{"compound": "γ-GeSe", "space_group": "P63mc", "system": "electrons", "method": "r2SCAN + spin-orbit coupling", "remark": "The undoped crystal's own electrons and holes change the coefficient by 10 μV/K or more up to 10¹⁹ per cm³ at 300 K, up to 10²⁰ at 600 K and up to 10²⁰ at 900 K, and the second set's often at heavier doping and lower temperature too. Those values hang on the gap, and on giving electrons and holes the same relaxation time. r2SCAN usually makes a gap too narrow. HSE06 gives these bands a gap of 0.21 eV", "absolute Seebeck coefficient S(T = 600 K) at doping level N = 1e+18 cm⁻³ [μV K⁻¹]": -102, "absolute Seebeck coefficient S(T = 600 K) at doping level N = 1e+19 cm⁻³ [μV K⁻¹]": -137, "absolute Seebeck coefficient S(T = 600 K) at doping level N = 1e+20 cm⁻³ [μV K⁻¹]": -201, "absolute Seebeck coefficient S(T = 600 K) at doping level N = 1e+21 cm⁻³ [μV K⁻¹]": -86}
{"compound": "BaY2O4", "space_group": "Pnma", "method": "r2SCAN", "one-dimensional r.m.s. amplitude of vibration of barium atoms at 0 K [Å]": 0.035, "one-dimensional r.m.s. amplitude of vibration of yttrium atoms at 0 K [Å]": 0.035, "one-dimensional r.m.s. amplitude of vibration of oxygen atoms at 0 K [Å]": 0.058}
{"compound": "KUO3I", "space_group": "P21/m", "method": "r2SCAN", "K-projected mean phonon frequency [1/cm]": 101, "U-projected mean phonon frequency [1/cm]": 145, "O-projected mean phonon frequency [1/cm]": 394, "I-projected mean phonon frequency [1/cm]": 70}
{"compound": "kesterite Cu2ZnSnSe4", "space_group": "I-4", "system": "mobile electrons", "method": "HSE06 + spin-orbit coupling", "absolute Seebeck coefficient S(T = 300 K) at doping level N = 1e+18 cm⁻³ [μV K⁻¹]": -206, "absolute Seebeck coefficient S(T = 300 K) at doping level N = 1e+19 cm⁻³ [μV K⁻¹]": -71, "absolute Seebeck coefficient S(T = 300 K) at doping level N = 1e+20 cm⁻³ [μV K⁻¹]": -51}